The (11-21) surface of TaFeB (P-62m) was studied in r2SCAN, where its surface energy equals 3.28 J/m2.
The (10-10) surface of BaCN2 (R-3c) was studied in r2SCAN, where its surface energy equals 0.24 J/m2.
the H$_{2}$OSr (1 1 0) surface (P4/nmm, tetragonal) was studied in r2SCAN, where its surface energy equals 0.50 J/m2.
Within r2SCAN+rVV10, the BiIn$_{3}$Te$_{3}$ (3 1 0) surface (Cm, monoclinic) is found to have a surface energy of 0.41 J/m2.
Within r2SCAN, the (0 2 1) surface plane of C5A3 (Al$_{6}$Ca$_{5}$O$_{14}$) (remark: perhaps lowered by a distortion) is found to have a surface energy of 1.36 J/m2.
the Fe$_{2}$NiO$_{4}$ (2 1 1) surface (P4$_{1}$22, tetragonal) was studied in r2SCAN+U+rVV10 (remark: may be polar), where its surface energy equals 1.83 J/m2.
Within r2SCAN+rVV10, the WC-type NNb (30$\bar{3}$1) surface is found to have a surface energy of 3.28 J/m2.
the HfPSi (1 1 1) surface (P4/nmm, tetragonal) was studied in r2SCAN+rVV10, where its surface energy equals 1.68 J/m2.